Computed values

With r2SCAN, we obtain for S on Si's site next to a vacancy of Si in diamond cubic Si (Fd-3m) (remark: at or just beyond a band edge in HSE06) a (+/2+) CTL above the VBM of -0.12 eV. Calculations on a pair made of a H interstitial and substitutional P (H<sub>i</sub>–P<sub>C</sub>) in diamond (C) with r2SCAN (remark: P_C–H_i(+2) is lower with its parts further apart) yield a (+/2+) CTL above the VBM of -0.04 eV. With r2SCAN, we obtain for a pair made of Mg replacing Zr and Ca replacing Zr (Mg<sub>Zr</sub>–Ca<sub>Zr</sub>) in baddeleyite (ZrO<sub>2</sub>) (remark: the host may rearrange around Ca_Zr–Mg_Zr(0); the host may rearrange around Ca_Zr–Mg_Zr(-1)) a (-/0) CTL above the VBM of 0.39 eV. With HSE06, we obtain for C replacing O (C<sub>O</sub>) in PdSeO<sub>3</sub> (P2<sub>1</sub>/m, #11) (2e (0.29, 0.25, 0.94)) (remark: further charges may be stable) a (-/0) CTL above the VBM of 1.88 eV and a (-/0) CTL below the CBM of 0.96 eV. Calculations on Cl vacancy in TbAl3Cl12 (P3112) (site 6c at 0.01 0.18 0.51) with HSE06 (remark: 4f levels left out) yield a (0/+) CTL above the VBM of 3.70 eV, a (0/+) CTL below the CBM of 1.95 eV, a (-/0) CTL above the VBM of 3.70 eV and a (-/0) CTL below the CBM of 1.94 eV. Calculations on a S-on-Cd antisite (S<sub>Cd</sub>) in Cd<sub>5</sub>TeS<sub>4</sub> (I-4m2, #119) (4e (0, 0, 0.19)) with HSE06 yield a (2-/0) CTL above the VBM of 1.35 eV and a (2-/0) CTL below the CBM of 0.03 eV. With HSE06, we obtain for an In-on-Ag antisite (In<sub>Ag</sub>) in AgIn<sub>3</sub>P<sub>2</sub>Se<sub>2</sub> (P-4m2, #115) (remark: further charges may be stable) a (+/2+) CTL above the VBM of 0.90 eV, a (+/2+) CTL below the CBM of 0.04 eV, a (0/+) CTL above the VBM of 0.93 eV and a (0/+) CTL below the CBM of 0.01 eV. With r2SCAN with HSE06 band edges, we obtain for a missing Rb atom (V<sub>Rb</sub>) in RbH<sub>2</sub>PO<sub>3</sub> (P2<sub>1</sub>/c, #14) (4e (0.4, 0.24, 0.49)) (remark: further charges may be stable) a (-/0) CTL above the VBM of 2.39 eV and a (-/0) CTL below the CBM of 5.71 eV.